DFT results

HSE06 on r2SCAN geometries gives an O atom (bonded to 1 In and 2 Ga; to 2 In and 2 Ga without the defect; 3.03 Å from the defect) at an O vacancy holding one H (charge +1; as H on metal; the missing O was bonded to 1 In, 1 Ga and 2 Zn; nearest metals Zn at 1.7 Å, Zn at 1.8 Å, Ga at 2.1 Å, In at 3.0 Å and Zn at 3.2 Å) in amorphous InGaZnO4 (cooled at 3 K/ps) (remark: such values missed their lab check; a learned potential made the glass; includes a lasting rearrangement of the glass) a ¹⁷O C_Q of -5.48 MHz.